* V_In + H near the interface of a-HfO2 on a-In3GaZn2O8, in the amorphous In3GaZn2O8, 3.2 Å away from interface 1: HSE06 (remark: one site in one model; not checked against measurements) binding energy relative to interstitial H 6.3 Å into amorphous In3GaZn2O8, bound positive, midgap Fermi level of amorphous In3GaZn2O8 0.64 eV, E_bind (> 0 if bound) relative to interstitial H 6.3 Å into amorphous In3GaZn2O8, E_F at CBM (a-In3GaZn2O8) 1.32 eV